Q: What does DFT (r2SCAN) give for ScHf2Zr [R3m]?
A: The quadrupole coupling size (Zr) is 13.1 MHz and the highest NQR line (Zr) is 3.92 MHz.

Q: What does DFT (r2SCAN) give for Ga3Ta5B [#193]?
A: The formation energy is -0.50 eV per atom.

Q: What does hybrid DFT (HSE06) give for NbO5P [#33]?
A: The theoretical band gap is 3.89 eV.

Q: What does DFT (r2SCAN) give for ZnAg3La6 [#11]?
A: The plasma frequency is 1.55 eV, the rms Fermi velocity is 1.63 ×10⁵ m/s, the resistivity times mean free path is 36.5 ×10⁻¹⁶ Ω m², the lowest plasma frequency is 1.36 eV, the highest plasma frequency is 1.80 eV and the resistivity times mean free path along best axis is 28.0 ×10⁻¹⁶ Ω m².

Q: What does r2SCAN+rVV10 give for GaZnSb2 [#122]?
A: The interband ε2 (3 eV) is 6.5 and the interband ε2 (5 eV) is 9.9.

Q: What does DFT (r2SCAN) give for NpPN [#63]?
A: The mean Bader charge (Np) is 2.04 e, the mean Bader charge (P) is -0.62 e and the mean Bader charge (N) is -1.42 e.

Task: estimate the DFT (r2SCAN) result for KLiSO4 [P63].
Answer: electron effective mass 0.61 electron masses

Task: estimate the DFT (r2SCAN) result for Al2Ru3Cr [#65].
Answer: volume 13.1 Å³ per atom

Q: What does DFT (r2SCAN) give for YBa2B18 [#123]?
A: The elastic constant (C11) is 437 GPa, the elastic constant (C12) is 24.6 GPa, the elastic constant (C13) is 24.0 GPa, the elastic constant (C33) is 432 GPa, the elastic constant (C44) is 79.9 GPa and the elastic constant (C66) is 96.2 GPa.

Task: estimate the DFT (r2SCAN) result for OsAlO4 [#109].
Answer: energy above hull 0.0 meV/atom, cohesive energy 5.86 eV/atom, density 7.87 g/cm³ and formation energy with spin-orbit coupling -2.020 eV/atom

Task: estimate the r2SCAN+U result for SnFe2MgO6 [#146].
Answer: elastic constant (C15) -1.7 GPa

Task: estimate the DFT (r2SCAN) result for PtRhV2H [#123].
Answer: mean Bader basin volume (V) 9.5 Å³, mean Bader basin volume (Rh) 15.2 Å³, mean Bader basin volume (Pt) 19.6 Å³ and mean Bader basin volume (H) 3.3 Å³